PBE0-D3(BJ) predicts that the gas-phase reaction SiEt3 → SiEt2 + Et has a length of the Si-C bond to the dissociating ligand before dissociation of 1.890 Å, a total Wiberg-Mayer bond order to the leaving ligand of 0.91, a relaxed stretching force constant of the bond being broken of 258 N/m, a q_Bader(LG), reactant (LG = leaving group) of -0.68 e and an unrelaxed electronic dissociation energy of 324 kJ mol⁻¹.
PBE0-D3(BJ) gives the gas-phase reaction Si(iBu)(OMe)3 → Si(OMe)3 + iBu a length of the Si-C bond to the dissociating ligand before dissociation of 1.857 Å, a total Wiberg-Mayer bond order to the leaving ligand of 0.82, a relaxed stretching force constant of the bond being broken of 298 N/m, a q_Bader(LG), reactant (LG = leaving group) of -0.69 e and an unrelaxed electronic dissociation energy of 432 kJ mol⁻¹.
PBE0-D3(BJ) gives the gas-phase reaction SiH3(tBu) → SiH3 + tBu a length of the Si-C bond to the dissociating ligand before dissociation of 1.891 Å, a total Wiberg-Mayer bond order to the leaving ligand of 0.88, a relaxed stretching force constant of the bond being broken of 261 N/m, a q_Bader(LG), reactant (LG = leaving group) of -0.66 e and an unrelaxed electronic dissociation energy of 361 kJ mol⁻¹.
PBE0-D3(BJ) gives the gas-phase reaction SiMe3(nPr) → SiMe3 + nPr a length of the Si-C bond to the dissociating ligand before dissociation of 1.882 Å, a total Wiberg-Mayer bond order to the leaving ligand of 0.87, a relaxed stretching force constant of the bond being broken of 276 N/m, a q_Bader(LG), reactant (LG = leaving group) of -0.71 e and an unrelaxed electronic dissociation energy of 406 kJ mol⁻¹.